* orthorhombic CuLa4O8Pt (Cmmm): revTPSS (remark: doubtful: it includes the strain energy of another functional's geometry) formation energy referenced to the I4/mmm phases of La2CuO4 and La2PtO4 -16.21 meV atom⁻¹